Computed values

## RbGaUBr6 in P-31c
r2SCAN+U results
Vzz(Rb): 0.22 ×10²¹ V/m²
asymmetry parameter of the electric field gradient at Rb: 0.00
absolute value of eQV_zz/h at the rubidium nucleus: 0.718 MHz
frequency of the uppermost Rb NQR line: 0.359 MHz
Vzz(Ga): 0.42 ×10²¹ V/m²
asymmetry parameter of the electric field gradient at Ga: 0.00

## Ti2FeNiIr2Ga2 in P-4m2
r²SCAN results
Vzz(Ni): 0.46 ×10²¹ V/m²
asymmetry parameter of the electric field gradient at Ni: 0.00
absolute value of eQV_zz/h at the nickel nucleus: 1.81 MHz
frequency of the uppermost Ni NQR line: 0.903 MHz
Vzz(Ga): 0.99 ×10²¹ V/m²
asymmetry parameter of the electric field gradient at Ga: 0.67

## SrIn6Ga2 in P4/mmm
r²SCAN results
Vzz(Sr): 2.36 ×10²¹ V/m²
asymmetry parameter of the electric field gradient at Sr: 0.00
absolute value of eQV_zz/h at the strontium nucleus: 17.4 MHz
frequency of the uppermost Sr NQR line: 2.90 MHz
Vzz(Ga): -0.61 ×10²¹ V/m²
asymmetry parameter of the electric field gradient at Ga: 0.00

## RbNa2YI6 in C2
r2SCAN+rVV10 results
Vzz(Rb): 1.47 ×10²¹ V/m²
asymmetry parameter of the electric field gradient at Rb: 0.53
absolute value of eQV_zz/h at the rubidium nucleus: 4.75 MHz
frequency of the uppermost Rb NQR line: 2.48 MHz
Vzz(Y): -1.41 ×10²¹ V/m²
asymmetry parameter of the electric field gradient at Y: 0.44

## CaFeSiO5 in C2/c
r2SCAN+U results
Vzz(Si): 1.68 ×10²¹ V/m²
asymmetry parameter of the electric field gradient at Si: 0.11

## Be2PtBr8 in C2/m
r2SCAN+rVV10 results
Vzz(Be): -0.32 ×10²¹ V/m²
asymmetry parameter of the electric field gradient at Be: 0.21
absolute value of eQV_zz/h at the beryllium nucleus: 0.408 MHz
frequency of the uppermost Be NQR line: 0.206 MHz

## Ba2SbO2SBr in P2_1/m
r2SCAN+rVV10 results
Vzz(Sb): -33.8 ×10²¹ V/m²
asymmetry parameter of the electric field gradient at Sb: 0.12
absolute value of eQV_zz/h at the antimony nucleus: 443 MHz
frequency of the uppermost Sb NQR line: 133 MHz
Vzz(O): 8.21 ×10²¹ V/m²
asymmetry parameter of the electric field gradient at O: 0.11

## ZnFeVO4 in C2/m
r2SCAN+U results
Vzz(Zn): -0.60 ×10²¹ V/m²
asymmetry parameter of the electric field gradient at Zn: 0.07
absolute value of eQV_zz/h at the zinc nucleus: 1.76 MHz
frequency of the uppermost Zn NQR line: 0.528 MHz
Vzz(Fe): -1.93 ×10²¹ V/m²
asymmetry parameter of the electric field gradient at Fe: 0.46

## Al4Si2O8(OH)F3 in Pc
r²SCAN results
Vzz(H): 4.20 ×10²¹ V/m²
asymmetry parameter of the electric field gradient at H: 0.10
absolute value of eQV_zz/h at the hydrogen nucleus: 0.290 MHz
frequency of the uppermost H NQR line: 0.225 MHz

## Ca2Pt2InGe3 in Cm
r²SCAN results
Vzz(In): 8.09 ×10²¹ V/m²
asymmetry parameter of the electric field gradient at In: 0.07
absolute value of eQV_zz/h at the indium nucleus: 151 MHz
frequency of the uppermost In NQR line: 25.1 MHz

## Ba2NiPdO5 in Cmc2_1
r2SCAN+U results
Vzz(Ni): 5.77 ×10²¹ V/m²
asymmetry parameter of the electric field gradient at Ni: 0.32
absolute value of eQV_zz/h at the nickel nucleus: 22.6 MHz
frequency of the uppermost Ni NQR line: 11.5 MHz

## MgPt2Al5 in Immm
r²SCAN results
Vzz(Mg): 2.82 ×10²¹ V/m²
asymmetry parameter of the electric field gradient at Mg: 0.49
absolute value of eQV_zz/h at the magnesium nucleus: 13.6 MHz
frequency of the uppermost Mg NQR line: 3.90 MHz

## Tl3Cu2PdBr8 in P-3m1
r2SCAN+U+rVV10 results
Vzz(Cu): -5.66 ×10²¹ V/m²
asymmetry parameter of the electric field gradient at Cu: 0.00
absolute value of eQV_zz/h at the copper nucleus: 30.1 MHz
frequency of the uppermost Cu NQR line: 15.1 MHz

## Cu2InSn2 in C2/c
r²SCAN results
Vzz(Cu): -2.72 ×10²¹ V/m²
asymmetry parameter of the electric field gradient at Cu: 0.13
absolute value of eQV_zz/h at the copper nucleus: 14.5 MHz
frequency of the uppermost Cu NQR line: 7.25 MHz
Vzz(In): 15.1 ×10²¹ V/m²
asymmetry parameter of the electric field gradient at In: 0.14

## RbTl2WF6 in C2/m
r2SCAN+U results
Vzz(Rb): -6.06 ×10²¹ V/m²
asymmetry parameter of the electric field gradient at Rb: 0.32
absolute value of eQV_zz/h at the rubidium nucleus: 19.5 MHz
frequency of the uppermost Rb NQR line: 9.94 MHz
Vzz(Tl): 4.40 ×10²¹ V/m²
asymmetry parameter of the electric field gradient at Tl: 0.57

## CeCrZrO6 in P42nm
r2SCAN+U results
Vzz(Cr): -8.09 ×10²¹ V/m²
asymmetry parameter of the electric field gradient at Cr: 0.56
absolute value of eQV_zz/h at the chromium nucleus: 29.4 MHz
frequency of the uppermost Cr NQR line: 15.4 MHz
Vzz(Zr): 7.43 ×10²¹ V/m²
asymmetry parameter of the electric field gradient at Zr: 0.15

## Mg2Rh2Ga3 in C2/m
r²SCAN results
Vzz(Mg): -1.88 ×10²¹ V/m²
asymmetry parameter of the electric field gradient at Mg: 0.17
absolute value of eQV_zz/h at the magnesium nucleus: 9.02 MHz
frequency of the uppermost Mg NQR line: 2.69 MHz
Vzz(Rh): -8.94 ×10²¹ V/m²
asymmetry parameter of the electric field gradient at Rh: 0.37

## RbHg2PaBr6 in P2_1/c
r2SCAN+rVV10 results
Vzz(Rb): -0.79 ×10²¹ V/m²
asymmetry parameter of the electric field gradient at Rb: 0.25
absolute value of eQV_zz/h at the rubidium nucleus: 2.54 MHz
frequency of the uppermost Rb NQR line: 1.28 MHz
Vzz(Pa): 4.90 ×10²¹ V/m²
asymmetry parameter of the electric field gradient at Pa: 0.41

## AgMnTe4 in C2/m
r2SCAN+rVV10 results
Vzz(Ag): -9.94 ×10²¹ V/m²
asymmetry parameter of the electric field gradient at Ag: 0.05
Vzz(Mn): 1.58 ×10²¹ V/m²
asymmetry parameter of the electric field gradient at Mn: 0.28
absolute value of eQV_zz/h at the manganese nucleus: 12.6 MHz
frequency of the uppermost Mn NQR line: 3.74 MHz

## Hg2In2ZrCl6 in C2/m
r2SCAN+rVV10 results
Vzz(In): -2.48 ×10²¹ V/m²
asymmetry parameter of the electric field gradient at In: 0.82
absolute value of eQV_zz/h at the indium nucleus: 46.3 MHz
frequency of the uppermost In NQR line: 7.29 MHz
Vzz(Zr): 2.23 ×10²¹ V/m²
asymmetry parameter of the electric field gradient at Zr: 0.62

## TcBe22 in Fd-3m
r²SCAN results
Vzz(Tc): 0.00 ×10²¹ V/m²

## Cr2MnGeN in I4/mcm
r²SCAN results
Vzz(Cr): -2.85 ×10²¹ V/m²
asymmetry parameter of the electric field gradient at Cr: 0.43
absolute value of eQV_zz/h at the chromium nucleus: 10.3 MHz
frequency of the uppermost Cr NQR line: 5.33 MHz
Vzz(Mn): -4.74 ×10²¹ V/m²
asymmetry parameter of the electric field gradient at Mn: 0.00

## Sr2MgAg4Sn3 in P-4m2
r²SCAN results
Vzz(Sr): 2.35 ×10²¹ V/m²
asymmetry parameter of the electric field gradient at Sr: 0.20
absolute value of eQV_zz/h at the strontium nucleus: 17.3 MHz
frequency of the uppermost Sr NQR line: 2.88 MHz
Vzz(Mg): 0.70 ×10²¹ V/m²
asymmetry parameter of the electric field gradient at Mg: 0.00

## Ti8CrGa2 in Immm
r²SCAN results
Vzz(Cr): -6.06 ×10²¹ V/m²
asymmetry parameter of the electric field gradient at Cr: 0.62
absolute value of eQV_zz/h at the chromium nucleus: 22.0 MHz
frequency of the uppermost Cr NQR line: 11.7 MHz
Vzz(Ga): 2.36 ×10²¹ V/m²
asymmetry parameter of the electric field gradient at Ga: 0.68